First-principles data

rVV10 predicts that the (001) surface of Pd (Fm-3m) (9.8 Å film) (remark: doubtful: it includes the strain energy of another functional's geometry) has a surface energy γ of 1.8 J/m². When Pd (fcc, Fm-3m) is measured, the mean surface energy is 2.1 J/m².
PBEsol predicts that a 2D sheet of WNbS2Se2 (Pm, no. 6) (2L) has a DOS near EF (about ±0.2 eV) of 0.408 states/eV per atom.
PET-OMat-S (machine-learned potential) predicts that Al3Cu (Pm-3m, no. 221) has a formation energy from the elements of 0.0 eV/atom.
MEAM (force field) gives MnFe5 (P2/m) (remark: without LO-TO splitting) a highest phonon wavenumber at q = 0 (without LO–TO splitting) of 273 1/cm.
rigid-ion Morse (force field) gives Ba2ZrTiO6 (Fm-3m) a cell volume per atom of 14 Å³/atom.
PBEsol predicts that a neutral vacant Co site (Va_Co) in Co2NiS4 (I4_1/amd, no. 141) (28-atom simulation cell, with respect to the elemental phases) (remark: doubtful: it includes the strain energy of another functional's geometry) has an E_f of 2.8 eV.
r2SCAN gives a (110) film of RuZr (about 11 Å thick) a work function Φ of 4.2 eV.
PET-OMat-S (machine-learned potential) gives Sn incorporated on the As sublattice (Sn_As) (site 1 of 2) in GaLiNa2As2 (Cmce, no. 64) (1/8 substitution) a substitution energy of 1.5 eV.
PBE gives a (010)-oriented SiO2 surface (Cc, no. 9) (4.4-Å-thick slab) an average nearest-neighbor distance ⟨dNN⟩ of 1.640 Å, a film thickness measured between the outermost atomic centers of 2.280 Å and a shortest interatomic distance d_min of 1.620 Å.
r2SCAN+rVV10 predicts that the (100) surface of TiSi (Cmmm) (5.4 Å film) (remark: doubtful: it includes the strain energy of another functional's geometry) has a surface energy γ of 1.8 J/m².
optB86b-vdW predicts that a (111)-oriented fluorite-type CoSi2 surface (Fm-3m, no. 225) (15.5-Å-thick slab) has a work function Φ of 5.2 eV. Measurements on CoSi2 (Fm-3m) find a work function of 4.55 eV (polycrystal).
r2SCAN gives a (11-20)-oriented Sn2Pb3SSe4 surface (R3m, no. 160) (4.2-Å-thick slab) a surface energy γ of 0.2 J/m².
MACE-MPA-0 (machine-learned potential) gives a neutral vacant Hf site (Va_Hf) (next to 1 C and 1 N) in Al2Hf6CN (C2/m, no. 12) (30-atom simulation cell, with respect to the elemental phases) an E_f of 3.4 eV.
LDA predicts that ZrHfSi2O8 (I-4m2, no. 119) has a cell volume per atom of 11 Å³/atom.
PBE+D3(BJ) predicts that a 2D sheet of SnTiSe4 (P2/m, no. 10) (4L) has a DOS near EF (about ±0.2 eV) of 0.273 states/eV per atom.
PBE gives a (010)-oriented ordered Ge0.25Si0.75 surface (P2_1/m, no. 11) (H-terminated 5.8 Å slab) a slab thickness between the outermost non-H nuclei of 3.960 Å and a smallest separation between two non-hydrogen atoms of 2.353 Å.